Calculations on Mg3Ag4 (I4/mmm) with DFT (r2SCAN) yield a resistivity at 300 K of a square wire 8 nm wide in r2SCAN, with any correction for spin-orbit coupling of 13.8 μΩ cm, a Drude lifetime of the electrons at 300 K in r2SCAN, with any correction for spin-orbit coupling of 16.3 fs, a phonon-limited resistivity at 77 K by Ziman's formula in r2SCAN, with any correction for spin-orbit coupling of 0.91 μΩ cm, a plasma energy in r2SCAN, with any correction for spin-orbit coupling of 8.03 eV, a rise of the phonon-limited resistivity with temperature at 300 K in r2SCAN, with any correction for spin-orbit coupling of 0.352 % per K and a ratio of the highest to the lowest resistivity by direction of 1.02.